1. La3Ni2Au [P4/mmm], on the lattice of Y3Ni2Au: MACE-MPA-0 (machine-learned potential) lowest optical phonon frequency at Γ (imaginary shown as negative) 27.21 cm⁻¹
2. orthorhombic LaCo3Pd2 [Cmmm, orthorhombic], uniaxially strained by -3% along [010]: PBEsol lowest optical phonon frequency at Γ (imaginary shown as negative) 70.05 cm⁻¹
3. rhombohedral Hg4SSeTe2 [R3m, rhombohedral], keeping the Cd4SSeTe2 lattice: PBEsol lowest optical phonon frequency at Γ (imaginary shown as negative) 15.18 cm⁻¹
4. Na2HgSnS3Te [Cm], on the lattice of Ag2HgSnS3Te: PBEsol lowest optical phonon frequency at Γ (imaginary shown as negative) -25.14 cm⁻¹
5. rhombohedral NbAl2C2 [R-3m, rhombohedral]: PBEsol lowest optical phonon frequency at Γ (imaginary shown as negative) 201.6 cm⁻¹
6. BaSrGa2 [P4/mmm]: PET-MAD-S 1.6 (machine-learned potential) lowest optical phonon frequency at Γ (imaginary shown as negative) 68.95 cm⁻¹
7. monoclinic ZrReSn2S8 [C2/m, monoclinic]: r2SCAN lowest optical phonon frequency at Γ (imaginary shown as negative) 13.68 cm⁻¹
8. orthorhombic Mg3SSe2 [Immm, orthorhombic]: r2SCAN lowest optical phonon frequency at Γ (imaginary shown as negative) 113.0 cm⁻¹, direction-averaged lattice contribution to the thermal conductivity at room temperature 6.043 W/(m·K), average lattice thermal conductivity of the isotopically pure crystal at room temperature 6.162 W/(m·K)
9. cubic Fe7Co [Im-3m, cubic]: PBEsol lowest optical phonon frequency at Γ (imaginary shown as negative) 183.1 cm⁻¹
10. tetragonal BaCdAl [I4/mmm, tetragonal], keeping the BaMgAl lattice: PBEsol lowest optical phonon frequency at Γ (imaginary shown as negative) 61.85 cm⁻¹
11. tetragonal MgAl2Se4 [I-4, tetragonal]: r2SCAN lowest optical phonon frequency at Γ (imaginary shown as negative) 84.58 cm⁻¹, direction-averaged lattice contribution to the thermal conductivity at room temperature 8.634 W/(m·K), in-plane (⊥ c) lattice thermal conductivity at room temperature 7.788 W/(m·K), c-axis lattice thermal conductivity at room temperature 10.32 W/(m·K), average lattice thermal conductivity of the isotopically pure crystal at room temperature 8.999 W/(m·K)
12. tetragonal ordered Hf0.5Ti0.5Al [P4/mmm, tetragonal]: PET-MAD-S 1.6 (machine-learned potential) lowest optical phonon frequency at Γ (imaginary shown as negative) 204.0 cm⁻¹
13. rhombohedral CaLa2HfO6 [R3, rhombohedral]: PBEsol lowest optical phonon frequency at Γ (imaginary shown as negative) 110.4 cm⁻¹, average high-frequency dielectric constant 4.521, direction-averaged n(0) 2.126, Δn (ne − no) -0.061
14. monoclinic gallium orthovanadate (GaVO4) [C2/m, monoclinic]: PBEsol lowest optical phonon frequency at Γ (imaginary shown as negative) 86.37 cm⁻¹, average high-frequency dielectric constant 5.628, direction-averaged lattice contribution to the thermal conductivity at room temperature 4.649 W/(m·K), average lattice thermal conductivity of the isotopically pure crystal at room temperature 4.654 W/(m·K), direction-averaged n(0) 2.372
15. orthorhombic Ti2VSi3 [Amm2, orthorhombic], at a pressure of 12 GPa: PBEsol lowest optical phonon frequency at Γ (imaginary shown as negative) 167.4 cm⁻¹
16. orthorhombic SrVNO2 [Ima2, orthorhombic], keeping the SrNbNO2 lattice: PBEsol lowest optical phonon frequency at Γ (imaginary shown as negative) -267.9 cm⁻¹